Computed values

Formula & Space group & Case & Method & Remark & Result \\
\hline
monoclinic HfZrNiP & P21/m, #11 & (010) slab, 3.6-Å-thick slab & DFT-PBE & - & density of states N(E) averaged over approximately E_F ± 0.2 eV 1.169 states/eV per atom \\
orthorhombic perovskite ScAlO3 & - & (001) slab, 7.5-Å-thick slab & MS2 & doubtful: it includes the strain energy of another functional's geometry & E_surf 1.92 J/m2 \\